Simulation summary

DFT (PBEsol) predicts that In2Si2O7 (P21/m) (+0.75% uniaxial strain along [100]) (remark: doubtful) has a harmonic mean of the directional hole effective masses of 3.769 m₀.